formula & space group & method & shear modulus [GPa] & Young's modulus [GPa] \\
\hline
B8 Ba4 O24 Ti1 Zr3 & R-3c, #167 & r²SCAN+rVV10 & 36 & 96 \\
F7 K1 Mn2 & Cmce, #64 & r²SCAN+U & 33 & 80 \\
Cu19 Pd7 Pt6 & Fm-3m, #225 & r2SCAN & 48.7 & 135 \\
S4 Sn1 Tl4 & C2/m, #12 & r²SCAN+rVV10 & 14.3 & 36.9 \\